Computed values

CaCoCu2O4 (P4/mmm) by PBEsol (remark: without LO-TO splitting) -> maximum zone-center phonon frequency (no LO-TO splitting) 617 cm^-1
CoNi3Pd2 (P2/m) by HSE06 (remark: doubtful) -> ΔHf -0.28 eV per atom
MoCu2 (I4/mmm) by PBEsol -> incompressibility 205 GPa
BaLaGa2Ge2 (P-3m1) by r²SCAN -> phonon-induced electrical resistivity parallel to the basal plane at 300 K 84.09 μΩ-cm, c-axis ρe-ph at 300 K 125.2 μΩ-cm, e-ph coupling constant 0.885, electron mean free path at 300 K 2.751 nm
Zn8SeTe7 (P3m1) by HSE06 -> mean atomic volume 28.3 Å3/atom
Y3CuGa2Al3 (P-62m) by HSE06 -> ΔHf -0.69 eV per atom
Co3CuAl2 (P4mm) by LDA -> total magnetic moment per atom 0.40 μB per atom
SnPbGe2Si8 (P1) by HSE06 -> theoretical direct gap Eg,dir 1.012 eV
Rb4Li2BiSb (Amm2) by PBEsol -> ΔHf -0.44 eV per atom
ScAlGa (Cmcm) by PBEsol -> incompressibility 89 GPa
ordered InP0.4As0.6 (I-4m2) by PBEsol -> mean atomic volume 27.1 Å3/atom
ordered In0.25Al0.75P0.75As0.25 (P3m1) by r²SCAN+D3(BJ) -> ΔHf -0.58 eV per atom